First-principles data

- Hg7Ag2P8I6 (C2/m, No. 12): r2SCAN+rVV10 conduction-band density-of-states effective mass 0.86 m0, effective density of states in the conduction band at room temperature 2e+19 per cm³, energy difference between the first and second conduction bands 0.70 eV, m_h* 0.70 m0, effective hole mass for density of states calculations 1.9 m0, hole effective density of states (Nv) at room temperature 6.8e+19 per cm³